First-principles data

intermetallic Nb4Co5NiAl2 (Amm2); r²SCAN; E_form -0.23 eV/atom